Simulation summary

When δ-H2Y (Fm-3m) is calculated with r2SCAN, the relative energy of the rutile form is 284 meV per atom. When cubic O2Po (Fm-3m) is calculated with r2SCAN, the relative energy of the rutile form is 26 meV per atom.